First-principles data

Compound, Space group, Functional, Maximum local moment m_max [Bohr magnetons], Saturation magnetization [T], Energy by which FM order is favored over the best competing order [meV per magnetic atom]
tetragonal LiMgNiMoO4, I-4m2, r²SCAN+U, 1.70, 0.00, -100